Computed values

At the r²SCAN+rVV10//rev-vdW-DF2 level, the reaction Al(EtCp)I* → AlI* + (EtCp)* on Al/Ni-terminated NiAl(110) (remark: the same calculation in rev-vdW-DF2 missed its lab check) shows an activation barrier from the adsorbed reactant of 0.52 eV. At the RPBE//rev-vdW-DF2 level, SiCl* dissociation to Cl* and Si* on the Si-terminated (112) surface of tetragonal WSi2 shows an activation barrier from the adsorbed reactant of 0.38 eV. At the optB88-vdW//rev-vdW-DF2 level, SiH3OC(CH3)(CHC(CH3)(O))* → acac* + SiH3* on Rh(211) (acac: acetylacetonate) (remark: the same calculation in rev-vdW-DF2 missed its lab check; a lower, chelated state may have been missed; the path may rise further; it probably has a faster way to split; only an estimate, as no saddle converged; further bonds break past the saddle) shows an activation barrier from the adsorbed reactant of 0.13 eV. At the optB88-vdW//rev-vdW-DF2 level, the reaction (Cp)* → CHCHCHCHCH* on Al-terminated θ-CuAl2(001) (remark: the same calculation in rev-vdW-DF2 missed its lab check) shows an activation barrier from the adsorbed reactant of 1.40 eV. According to rev-vdW-DF2, the reaction cyclo[CH2CH2CH2CH2CH]* → cyclo[CH2CH2CH2CHCH]* + H* on Co/Si-terminated CoSi2(110) (remark: this method missed its lab check) has an activation barrier from the adsorbed reactant of 0.64 eV. According to rev-vdW-DF2, the reaction Ru(chd)* → Ru(cyclo[CH2CHCHCHCHCH])* + H* on Al-terminated RuAl(100) (chd: 1,3-cyclohexadiene) (remark: this method missed its lab check; the barrier may be too low, as DFT didn't follow the whole path) has an activation barrier from the adsorbed reactant of 0.57 eV. According to optB88-vdW//rev-vdW-DF2, the reaction SiH3Cl* → SiH3* + Cl* on Si-terminated hexagonal MoSi2(10-11) (remark: the same calculation in rev-vdW-DF2 missed its lab check; the saddle is mainly another motion than the bond's breaking; further bonds break past the saddle) has an activation barrier from the adsorbed reactant of 0.25 eV and an energy of the transition state relative to the gas-phase reactant of -0.16 eV. According to r²SCAN+rVV10//rev-vdW-DF2, the reaction cyclo[C(CH2CH3)CH2CH2CH2CH]* → cyclo[C(CH2CH3)CH2CH2CHCH]* + H* on Ru(10-15) (remark: the same calculation in rev-vdW-DF2 missed its lab check) has an activation barrier from the adsorbed reactant of 0.24 eV and an energy of the transition state relative to the gas-phase reactant of -2.34 eV. According to RPBE//rev-vdW-DF2, conversion of the ring species cyclo[CH(O)CH2CH2CHCHCH2CH2CH]* to cyclo[CCH(O)CH2CH2CHCHCH2CH2]* with release of H* onto Ir(111) has an activation barrier from the adsorbed reactant of 0.28 eV. According to rev-vdW-DF2, the reaction Mo((CH3)3CN)2(NH)* → Mo((CH3)3CN)2* + NH* on Mo/N-terminated β-Mo2N(001) (remark: this method missed its lab check) has an activation barrier from the adsorbed reactant of 1.08 eV. At the RPBE//rev-vdW-DF2 level, the reaction Ti(HI)N* → TiN* + HI* on N/Ti-terminated TiN(100) (remark: the top lies below the separated reactants or products) shows an activation barrier from the adsorbed reactant of 0.41 eV. At the rev-vdW-DF2 level, the Mo(C2H4)F4* fragmentation step giving MoF4* + C2H4* on an Mo(110) slab (remark: this method missed its lab check; the saddle has no imaginary mode on a rigid slab) shows an activation barrier from the adsorbed reactant of 0.75 eV. At the rev-vdW-DF2 level, Al(CH2CHCH2)(CH3)* → Al(CH2CHCH2)* + CH3* on Al/Ir-terminated IrAl(110) (remark: this method missed its lab check; the saddle has no imaginary mode on a rigid slab) shows an activation barrier from the adsorbed reactant of 0.93 eV. According to r²SCAN+rVV10//rev-vdW-DF2, the reaction Ti(cyclo[CCHCHCHCH])* → Ti* + cyclo[CCHCHCHCH]* on Si-terminated C49-TiSi2(021) (axes a < c < b) (remark: the same calculation in rev-vdW-DF2 missed its lab check) has an activation barrier from the adsorbed reactant of 2.40 eV. At the r²SCAN+rVV10//rev-vdW-DF2 level, bond cleavage in Ta(NH3)Cl4* yielding Ta(NH2)Cl4* + H* on ε-TaN(10-11) terminated by N atoms (remark: the same calculation in rev-vdW-DF2 missed its lab check) shows an activation barrier from the adsorbed reactant of 1.19 eV. At the r²SCAN+rVV10//rev-vdW-DF2 level, CHCCHCHCC(ads) → CHCCH(ads) + CHCC(ads) on IrSi(011) with Si termination, axes b < a < c (remark: the same calculation in rev-vdW-DF2 missed its lab check) shows an activation barrier from the adsorbed reactant of 2.04 eV. According to r²SCAN+rVV10//rev-vdW-DF2, the I-elimination step SiI3OCH(CH2N(CH3)2)(CH3)(ad) → SiI2OCH(CH2N(CH3)2)(CH3)(ad) + I(ad) on the Ni/Si termination of NiSi(111) (remark: the same calculation in rev-vdW-DF2 missed its lab check; it probably has a faster way to split) has an activation barrier from the adsorbed reactant of 0.38 eV and an energy of the transition state relative to the gas-phase reactant of -1.61 eV. At the rev-vdW-DF2 level, the reaction CHCHC* → CHC* + CH* on Si-terminated NiSi2(111) (remark: this method missed its lab check; a much lower path may exist) shows an activation barrier from the adsorbed reactant of 2.62 eV. At the RPBE//rev-vdW-DF2 level, dissociation of adsorbed AlBrCl3 into adsorbed AlBrCl2 and an adsorbed Cl atom on Al-terminated γ-TiAl(110) (remark: DFT didn't follow the whole path) shows an activation barrier from the adsorbed reactant of 0.82 eV. According to rev-vdW-DF2, surface decomposition of SiClI3* to SiClI2* + I* on the Si termination of TaSi2(10-12) (remark: this method missed its lab check) has an activation barrier from the adsorbed reactant of 0.12 eV and an energy of the transition state relative to the gas-phase reactant of -0.61 eV. According to RPBE//rev-vdW-DF2, the reaction iPr-amd* → CH3CH(CH2)NC(CH3)NCH(CH3)CH3* + H* on Al/Co-terminated CoAl(110) (iPr-amd: N,N'-diisopropylacetamidinate) (remark: the program warned about an electronic state) has an activation barrier from the adsorbed reactant of 0.43 eV. According to rev-vdW-DF2, the CH2NC(CH3)NCH2* → CH2NC(CH3)NCH* + H* step on the Ni-terminated δ-Ni2Si(100) slab (axes b < a < c) (remark: this method missed its lab check) has an activation barrier from the adsorbed reactant of 0.88 eV. According to rev-vdW-DF2, surface decomposition of AlBrI3* to AlBrI2* + I* on the Al termination of Al3Ta(110) (remark: this method missed its lab check; a bond is so stretched that an adsorbate may be little more than its pieces; an earlier saddle may be higher) has an activation barrier from the adsorbed reactant of 0.06 eV. According to RPBE//rev-vdW-DF2, the reaction Sc(C2H5)Cp2* → Sc(C2H4)Cp2* + H* on Al/Sc-terminated Al3Sc(111) has an activation barrier from the adsorbed reactant of 0.58 eV. At the RPBE//rev-vdW-DF2 level, the reaction SiH3Br* → SiH2Br* + H* on Si-terminated Mo5Si3(110) (remark: the barrier may be too low, as DFT didn't follow the whole path; it probably has a faster way to split) shows an activation barrier from the adsorbed reactant of 0.00 eV and an energy of the transition state relative to the gas-phase reactant of -0.55 eV. At the r²SCAN+rVV10//rev-vdW-DF2 level, the reaction Ru(PF3)4* → Ru(PF3)3* + PF3* on Ru/Si-terminated CsCl-type RuSi(110) (remark: the same calculation in rev-vdW-DF2 missed its lab check; the saddle has no imaginary mode on a rigid slab) shows an activation barrier from the adsorbed reactant of 0.01 eV.